At the r2SCAN+rVV10 level, the band of the rock of BH2 bonded to Si (one mode per cell) at the reacting site after the step BH3(g) → BH2* + H* (at the two atoms of one dimer (bare Si and bare Si)) on bare Si(001) slab with the (2×1) reconstruction (in-plane cell area of 2.4 nm²) (remark: the product may have lower forms) shows a harmonic wavenumber of 599 cm-1 and a harmonic wavenumber with D in place of H of 483 cm-1.